Crystal & Case & Theory & Remark & Result \\
\hline
amorphous In-Ga oxide (In:Ga = 3:1) & O atom (bonded to 4 In; 3.37 Å from the defect) at interstitial H (charge -1; as a hydroxyl; nearest metals Ga at 2.4 Å, In at 2.6 Å, In at 2.7 Å, In at 2.8 Å and In at 2.9 Å) & r2SCAN & not checked against measurements; a learned potential made the glass; metals trap two of the electrons, and in HSE06 such forms are almost never as stable as charge +1; includes a lasting rearrangement of the glass; without the cell's charged background, about 0.2 eV higher per unit of positive charge; with the core hole its sign may differ & O 1s XPS binding energy shift (initial-state approximation) referenced to the mean of all O sites in the defect-free film -0.02 eV; change in the atom's initial-state O 1s binding energy on introducing the defect 0.20 eV \\
c-silicon & zinc–tin complex (ZnSi–SnSi), in its lowest form at each charge & DD-r²SCAN & the spin is unsure & relaxation volume in charge state 0 12.2 Å³; rate of change of formation energy with (001) in-plane biaxial tensile strain at charge 0 -95 meV/%; dE_f/dε for uniaxial stress ∥ [110] (ε > 0 in tension, q = 0, min. over orientations) -102 meV/%; dE_f/dε for uniaxial stress ∥ [110] (ε > 0 in tension, q = 0, max. over orientations) 13 meV/% \\
sphalerite zinc telluride & zinc-site vanadium & HSE06 & spin-orbit coupling matters here, and is left out; less sure for a partly filled d or f shell; this method missed its lab check & (0/+) defect level above the top of the valence band 0.56 eV; (0/+) defect level below the bottom of the conduction band 1.76 eV \\
rhombohedral barium titanate & titanium-site iridium (IrTi) & r2SCAN & the spin is unsure & unpaired-electron count n_unp at a net charge of -1 0.0; on-site magnetic moment of Ir in the +4 charge state, integrated over the PAW sphere 0.55 μ_B; on-site magnetic moment of Ir in the +3 charge state, integrated over the PAW sphere 0.96 μ_B; on-site magnetic moment of Ir in the +2 charge state, integrated over the PAW sphere 1.48 μ_B; on-site magnetic moment of Ir in the +1 charge state, integrated over the PAW sphere 1.08 μ_B; on-site magnetic moment of Ir in the 0 charge state, integrated over the PAW sphere 0.59 μ_B \\